{"compound": "Sr₃Sb₂Te₂S₄", "space_group": "R-3m", "method": "r²SCAN", "volume [Å3/atom]": 29.4}
{"compound": "strontium manganese titanium oxide Sr₂MnTiO₅", "space_group": "Ima2", "method": "r2SCAN+U (on a learned potential's structures, which DFT didn't relax again where its forces were small, with any size correction from that potential's own relaxations)", "remark": "here with no correction for the supercell's size", "migration energy for vacancy-mediated O diffusion along the most favorable pathway [eV]": 0.35}
{"compound": "sodium nickel oxide Na₂Ni₃O₅", "space_group": "P-1", "system": "(10-3) surface plane", "method": "r2SCAN+U+rVV10", "IP [eV]": 4.75}
{"compound": "Zr₂AlC MAX phase", "space_group": "P6₃/mmc", "system": "dilute Ca impurity", "method": "LDA", "solution energy of Ca referenced to its chemical potential at saturation [eV]": 0.71, "lattice volume change per dissolved calcium atom [Å³]": 6.1}
{"compound": "lanthanum manganese titanium oxide La₂MnTiO₆", "space_group": "P2₁/c", "system": "Va_O⁰, O-rich", "method": "r2SCAN+U", "defect formation enthalpy ΔH_f [eV]": 6.33}
{"compound": "Ba₂GeAs₂", "space_group": "P2₁/c", "system": "(22-1) surface plane", "method": "r²SCAN", "surface formation energy [J/m2]": 0.50}
{"compound": "LaGeS₃", "space_group": "P2₁/c", "method": "r²SCAN", "density ρ [g cm⁻³]": 4.24, "ΔE vs. competing phases [meV per atom]": 21, "E_coh [eV/atom]": 4.79}
{"compound": "Cu₂GeTe₂Se", "space_group": "Imm2", "method": "r²SCAN", "density ρ [g cm⁻³]": 5.90, "ΔE vs. competing phases [meV per atom]": 29, "E_coh [eV/atom]": 3.28, "total density of states (TDOS) at E_F [per eV per atom]": 0.20}
{"compound": "cubic Laves phase CaPt₂", "system": "(100) surface plane", "method": "r2SCAN+rVV10", "workfunction [eV]": 3.56}
{"compound": "MgPt₅ intermetallic", "space_group": "Cmmm", "system": "(131) surface plane", "method": "r²SCAN", "surface formation energy [J/m2]": 1.68}
{"compound": "magnesium aluminum chromium sulfide Mg₂AlCr₃S₈", "space_group": "R-3m", "system": "(11-20) surface plane", "method": "r²SCAN", "ΔE_ads of undissociated CH₄ at the r²SCAN level [eV]": -0.20}
{"compound": "palladium boride Pd₆B", "space_group": "C2/c", "system": "(001) surface plane", "method": "RPBE", "remark": "on (001), next to Pd", "RPBE activation energy for O₂* dissociation [eV]": 1.072, "E_a(O₂(g) dissociative adsorption, RPBE) [eV]": 0.90, "final-state energy E_FS for O₂ dissociation (adjacent fragments, RPBE) [eV]": -0.60, "E_TS for O₂ dissociation in RPBE [eV]": 0.90}
{"compound": "titanium vanadium carbide Ti₂V₂C₃", "space_group": "R-3m", "system": "(01-12) surface plane", "method": "r2SCAN+rVV10", "workfunction [eV]": 3.85}
{"compound": "SrPdTeO₆", "space_group": "P312", "method": "r²SCAN", "theoretical electronic band gap [eV]": 2.11}
{"compound": "Sr₄PdCu₃ intermetallic", "space_group": "Pmm2", "method": "r²SCAN", "density ρ [g cm⁻³]": 4.79, "ΔE vs. competing phases [meV per atom]": 26, "E_coh [eV/atom]": 3.06, "total density of states (TDOS) at E_F [per eV per atom]": 0.45}
{"compound": "Ga2VO4", "space_group": "Imma", "method": "r2SCAN+U+rVV10", "net magnetization [μB per atom]": 0.00}